DFT results

1. CsLiCrO4 (lithium cesium chromate) [F-43m]: SevenNet-l3i5 (machine-learned potential) v_L (polycrystal) 3.603 km s⁻¹, transverse acoustic velocity v_T in polycrystalline form 1.754 km s⁻¹, θ_D from the mean sound velocity 214.6 K
2. ordered Hf0.75Zr0.25 [Pmm2], at 1 GPa: PBEsol V/N 21.6 Å³ per atom
3. Ga2 In3 N6 Sc1 [C2/m], +3% axial strain in the [001] direction: r2SCAN V/N 11.6 Å³ per atom
4. Eu1 Ga2 S2 Se2 [Pm], (001) in-plane biaxial strain of +3%: PBE V/N 26.5 Å³ per atom
5. ordered Sn0.125Ge0.875 [Cm], (001) in-plane biaxial strain of +2%: PBE V/N 26.4 Å³ per atom
6. Cd3Zn3As4 [P-42m]: PBE V/N 24.0 Å³ per atom
7. Hf3CN2 [C2/m], C2/m order with 50% unlike pairs: r2SCAN V/N 11.8 Å³ per atom
8. Re1 S2 Se2 W1 [P-6m2]: PBE density of states within about 0.2 eV of the Fermi energy 0.405 states/eV per atom, spin polarization near E_F 17.34 %, maximum local spin moment 0.457 Bohr magnetons
9. Ni4 P4 Sr1 Zr1 [C2/m], at 3 GPa: r2SCAN density of states within about 0.2 eV of the Fermi energy 0.303 states/eV per atom
10. Mo1 Ta1 [Pm-3m]: PBEsol V/N 16.3 Å³ per atom
11. 2H-gallium monoarsenide, at 2 GPa: bond-order (force field) lowest zone-center optical phonon frequency (negative if imaginary) 93.04 1/cm
12. Co5 Fe4 Ge4 Sm1 [I4/mcm]: PBE (remark: 4f levels left out) theoretical gap between occupied and unoccupied bands at the sampled k-points (may overestimate the band gap, reported as 0 below 0.1 eV) 0.00 eV